First-principles data

r²SCAN run on Mn11Si9N20 in I-4 finished: bulk modulus = 188 GPa
r²SCAN+rVV10 run on TlFeTe2 in C2/m finished: bulk modulus = 22 GPa
r²SCAN run on La4CuMn3P3O4Te in Pmm2 finished: bulk modulus = 76 GPa
r²SCAN run on ScHfTi2CoPd11 in Amm2 finished: bulk modulus = 181 GPa
r²SCAN run on TaMoCo4ZnGa in P4/mmm finished: bulk modulus = 219 GPa
r²SCAN run on YMg2Pt in Cmcm finished: bulk modulus = 73 GPa
PBEsol run on Mg3NiPd12B2 in R3m finished: bulk modulus = 167 GPa
r²SCAN+rVV10 run on MgHfPt2Sb2 in I-42d finished: bulk modulus = 128 GPa
r²SCAN run on Ta2BeC in P63/mmc finished: bulk modulus = 200 GPa
r²SCAN run on Nb3Ru in P4/mmm finished: bulk modulus = 216 GPa
r²SCAN run on boron oxide in Cc finished: bulk modulus = 189 GPa [observed: B2O3 (amorphous, glass): bulk modulus 14.2 GPa (ultrasonic)]
r²SCAN run on Rh4SbTe3 in Pm finished: bulk modulus = 114 GPa
r²SCAN+rVV10 run on Sc7Zr2S11 in C2/m finished: bulk modulus = 93 GPa
r²SCAN+U run on iron(III) tantalate in I41md finished: bulk modulus = 222 GPa
r²SCAN+rVV10 run on chromium thiophosphate in C2/m finished: bulk modulus = 32 GPa
r²SCAN run on MgMnNi4 in F-43m finished: bulk modulus = 151 GPa